Ag4InGa (space group Cmcm) was studied in DFT-PBEsol, where its V/N equals 18 Å3/atom. ordered Ga0.75Al0.25P0.25As0.75 (space group #25) was studied in PET-OMat-S (machine-learned potential), where its V/N equals 23 Å3/atom. YLuAu6 (space group #25) (uniaxial strain ∥ [001]: +0.75%) was studied in r2SCAN+SOC, where its V/N equals 19 Å3/atom. Sc2TiIn (space group #123) was studied in DFT-PBEsol, where its V/N equals 21 Å3/atom. Within DFT (LDA), Sn2Ge5Se7 (space group #166) is found to have a V/N of 23 Å3/atom. Within DFT (LDA), Mo2IrO6 (space group #164) (remark: not the ground state) is found to have a V/N of 10 Å3/atom. Within DFT-PBEsol, In4GaB2P7 (space group Imm2) (+1% biaxial strain in the (010) plane) is found to have a V/N of 20 Å3/atom. Within DFT (r2SCAN), Y4SeTe2 (space group #166) is found to have a V/N of 29 Å3/atom.